Simulation summary

La2CuAuZn4Ge2 [Amm2]
functional: BEEF-vdW
average volume per atom: 20.3 Å³ per atom

ScInRb2S4 [No. 164]
functional: DFT-HSE06
average volume per atom: 24.8 Å³ per atom